Simulation summary

1. C10H10Br2CdN6O2 [P-1]: r2SCAN+D3(BJ) (remark: doubtful: it includes the strain energy of another functional's geometry) enthalpy of formation -0.32 eV atom⁻¹
2. PS3F [Pc]: SOGGA11 (remark: doubtful: it includes the strain energy of another functional's geometry) enthalpy of formation -0.54 eV atom⁻¹
3. HfIr6Sn [Amm2]: PBEsol enthalpy of formation -0.38 eV atom⁻¹
4. BiTi2YO6 [I4mm, #107]: r2SCAN enthalpy of formation -2.77 eV atom⁻¹
5. Cs2Ag2ZrSe4 [C222]: r2SCAN enthalpy of formation -1.18 eV atom⁻¹
6. InPdZrLi [P4/nmm, #129]: vdW-DF enthalpy of formation -0.38 eV atom⁻¹
7. Pb7Nb10 [P-31m, #162]: r2SCAN+SOC enthalpy of formation 0.21 eV atom⁻¹
8. Cu7Al3 [Cm, #8]: HSE06 (remark: doubtful: it includes the strain energy of another functional's geometry) enthalpy of formation -0.12 eV atom⁻¹